formula; symmetry; functional; E_f [eV/atom]
Al2NP; P3m1; RPBE; -0.61